Simulation summary

According to r²SCAN+D3(BJ), trigonal MoW$_2$S$_6$ (No. 156) ((0001) in-plane biaxial strain of +1.5%) (remark: without LO-TO splitting) has a highest zone-center phonon of 467 cm⁻¹.